DFT results

When Al₃PAs₂ in I4̄m2, #119 (under biaxial strain of +2% in the (001) plane, other dimensions fixed) is calculated with SG4, the computed energy band gap is 1.21 eV.
We ran HSE06 hybrid DFT on CaAgAl₄ in F4̄3m, #216 and found that its computed energy band gap is 0.00 eV.
We ran WC on La₂S₂Se in Immm, #71 and found that its electron effective mass is 0.71 m0.
We ran r2SCAN meta-GGA on Mg3AsCl3 in Pm-3m (remark: doubtful) and found that its harmonic average of the effective mass of holes over crystal directions is 0.659 m0.
When CrTiSi₃C₅ in P3m1, #156 is calculated with LAK, the largest single-site spin moment (m_max) is 2.308 μB.
We ran MACE-MPA-0 (machine-learned potential) on ordered Rb₀.₅K₀.₅PbSb in P4mm, #99 and found that its C11 is 18.06 GPa, its C12 is 17.87 GPa, its C13 is 13.47 GPa, its C33 is 22.24 GPa and its C44 is 4.67 GPa.
We ran BEEF-vdW on Zr3Ru2NiGa3 in P-62m and found that its ΔEf is -0.61 eV atom⁻¹.
We ran r2SCANh on Y₂In₂GaN₅ in R3̄m, #166 (-2.25% biaxial strain parallel to (101̄0)) and found that its average volume per atom is 12.3 Å³ per atom.
We ran HSE06+D3 on Sc4SeS3Cl4 in Fmm2 and found that its average volume per atom is 24.1 Å³ per atom.
When ordered Sr₀.₈Ca₀.₂S in I4/mmm, #139 is calculated with mBEEF (remark: doubtful), the electron effective mass is 0.45 m0.
We ran MEAM (force field) on fct CoPt (uniaxial [110] strain of +2.4%) (remark: without LO-TO splitting) and found that its top zone-centre optical mode is 222 1/cm.
We ran r2SCAN meta-GGA on TiMo2Si2C5 in R3m (+2% biaxial strain in the (0001) plane) and found that its ε⊥ (normal to the (0001) plane) is -1.358 %.